DFT results

Compound & Space group & Functional & Result \\
\hline
La3Ge2Si4 & C2/m & DFT (r2SCAN) & mean Bader basin volume (La) 22.9 Å³; mean Bader basin volume (Ge) 23.6 Å³; mean Bader basin volume (Si) 21.9 Å³ \\
MnRu6Ga5 & Cmmm & DFT (r2SCAN) & states at the Fermi level 0.74 per eV per atom \\
BaIn4 & P-1 & DFT (r2SCAN) & mean Bader basin volume (Ba) 28.8 Å³; mean Bader basin volume (In) 30.2 Å³ \\
MnSb2F12 & P-1 & r²SCAN+U+rVV10 & electrons per atom (filled shells, Mn 3d) 5.1; band centre from the valence band top (filled shells, Mn 3d) -1.34 eV; electrons per atom (filled shells, Sb 5s) 0.6; band centre from the valence band top (filled shells, Sb 5s) -8.86 eV; electrons per atom (filled shells, Sb 5p) 0.8; band centre from the valence band top (filled shells, Sb 5p) -5.50 eV \\
La4Au3Ga & Pmm2 & DFT (r2SCAN) & width of hyperbolic range 0.00 eV; mean interband ε2 from 800 to 2500 nm 39 \\
hexagonal pentatitanium trisilicide & - & DFT (r2SCAN) & unscreened plasma energy of free electrons 2.56 eV; least unscreened plasma energy over polarisations 2.23 eV; lowest plasmon 18.33 eV; plasmonic quality −ε1/ε2 at 633 nm 0.02; sunlight absorbed by an opaque piece 45 %; daylight through a 10 nm film 23 % \\
KAg2CuSe2 & C2/m & DFT (r2SCAN) & volume 22.7 Å³ per atom \\
La2Rh2Sn & P4/mbm & hybrid DFT (HSE06) & calculated band gap 0.00 eV \\
Y3ReO7 & C222_1 & DFT (r2SCAN) & electron mass (along a) 1.5 m_e; electron mass (along b) 18 m_e \\
AgAuS4 & P2/c & DFT (r2SCAN) & shear modulus 19.0 GPa; Young's modulus 49.7 GPa; Poisson ratio 0.31; density 5.73 g/cm³; hydrostatic bulk modulus 38.0 GPa; universal anisotropy index 1.4 \\
Ho4Zr3O12 & P-1 & DFT (r2SCAN) & volume 13.1 Å³ per atom \\
Ca6Ag16P & Im-3m & DFT (r2SCAN) & permittivity at 633 nm (ε1) -12; permittivity at 633 nm (ε2) 9.8 \\